Simulation summary

- lead scandium niobate (Pb₂ScNbO₆) [P4/mmm]: mBEEF atomic volume 13.6 Å³ per atom
- Ga₄TeSe₂S [Pm]: LDA atomic volume 24.7 Å³ per atom